{"compound": "rhombohedral CsBr (cesium bromide)", "space_group": "R3m", "method": "GW (G0W0@HSE06)", "calculated band-gap energy [eV]": 6.94, "expt.": "CsBr (CsCl type, Pm-3m): band gap = 7.3 eV (mostly low-temperature values)"}
{"compound": "tetragonal LaRu2Si2N", "space_group": "I4/mmm", "method": "DFT-PBEsol", "elastic stiffness constant C33 [GPa]": 281.2, "elastic stiffness constant C44 [GPa]": 62.78, "polarization-averaged intraband plasma energy [eV]": 2.808, "Drude ħω_p (ab-plane component) [eV]": 2.775, "c-axis Drude plasma frequency [eV]": 2.873, "direction-averaged ρλ [10⁻¹⁶ Ω m²]": 28.91}
{"compound": "MgGe2O5", "space_group": "Cmcm", "method": "DSH", "calculated band-gap energy [eV]": 5.95}
{"compound": "Pb3GeO8", "space_group": "R-3", "method": "DFT-PBEsol", "θ_D^el [K]": 392.2}
{"compound": "rhombohedral Sc2Co3Ga intermetallic", "space_group": "R-3m", "system": "at 5 GPa", "method": "optPBE-vdW", "mean density of states in a window of roughly ±0.2 eV centred on E_F [states/eV per atom]": 1.155}
{"compound": "hexagonal ScHfN (scandium hafnium nitride)", "space_group": "P-6m2", "method": "PET-OMAD-S (machine-learned potential)", "elastic stiffness constant C44 [GPa]": 41.13, "Poisson's ratio (Hill)": 0.263, "longitudinal wave velocity of the polycrystalline aggregate [km/s]": 4.954, "polycrystalline transverse sound velocity [km/s]": 2.810, "θ_D^el [K]": 376.1}
{"compound": "Pt4Si3Ge", "space_group": "Pm", "system": "-1% uniaxial strain along [001]", "method": "DFT-PBEsol", "lowest zone-centre optic mode frequency (negative when imaginary) [cm-1]": 13.96}
{"compound": "cubic Mg4HfSiO8", "space_group": "F-43m", "method": "DFT-r2SCAN", "formation energy per atom [eV per atom]": -3.11}
{"compound": "monoclinic K2HfF4Cl2", "space_group": "C2/m", "method": "vdW-DF3-opt1", "average electron effective mass [m₀]": 3.19}
{"compound": "γ-CuTi-type TiAg", "system": "+2.4% uniaxial strain along [110]", "method": "EAM (force field)", "lowest zone-centre optic mode frequency (negative when imaginary) [cm-1]": 79.05}
{"compound": "hexagonal Pd2Si3 (palladium silicide)", "space_group": "P63/mmc", "method": "rMS-RPBEl", "mean density of states in a window of roughly ±0.2 eV centred on E_F [states/eV per atom]": 0.266}
{"compound": "tetragonal ZrGeO4", "space_group": "I41/amd", "system": "+0.5% biaxial strain in the (001) plane", "method": "DFT-r2SCAN", "E_strained − E_unstrained [meV per atom]": 0.642, "average in-plane stress (σ_xx + σ_yy)/2 (tensile > 0) [GPa]": 1.731}
{"compound": "Zr4InB2S", "space_group": "P-6m2", "method": "DFT-r2SCAN", "calculated band-gap energy [eV]": 0.00}
{"compound": "orthorhombic La3Ti3Al2C2 (lanthanum titanium aluminum carbide)", "space_group": "Fmmm", "method": "DFT-r2SCAN", "formation energy per atom [eV per atom]": -0.23}
{"compound": "PbCd3SeS3", "space_group": "Cm", "method": "DFT-PBEsol", "average electron effective mass [m₀]": 0.50}
{"compound": "monoclinic HfSe2I2", "space_group": "C2/m", "method": "GAM", "directional harmonic mean hole mass ⟨1/m_h*⟩⁻¹ [m₀]": 1.861}